Calculated properties

## (1 0 0)-oriented Al2OY4 surface [I4/mmm], d_slab = 4.5 Å
r²SCAN results
work function: 2.7 eV

## Cu2LaP2, (10-11) film, thickness ≈ 12 Å, indices referred to the ordered cell, Gd substituted for the outermost La
HSE06 results
work function: 4.5 eV

## dicobalt germanide (Co2Ge) [P4/nmm], (0 0 1) surface plane, d_slab = 17.5 Å
r²SCAN results
work function: 4.5 eV

## (1 1 0)-oriented Ta4TiW5 surface [P4/mmm], d_slab = 9.0 Å
r²SCAN results
work function: 4.9 eV

## (1 0 0)-oriented Al2Ga2Mg surface [I4/mmm], d_slab = 4.1 Å
HISS results
work function: 4.1 eV

## (1 0 0)-oriented CoGe2NiSc surface [I-4m2], d_slab = 5.7 Å
HSE06 results
remark: doubtful
work function: 4.1 eV

## Hf4CuP [P4/mcc], (101) surface, 8.1 Å film
optB86b-vdW results
work function: 3.8 eV

## (1 0 0)-oriented AgCaCuSi2 surface [I-4m2], d_slab = 6.2 Å
HSE06 results
remark: doubtful
work function: 4.0 eV